Calculated properties

MnGa2AlS6 (C2/c); r²SCAN; elastic constant (C46): 13.8 GPa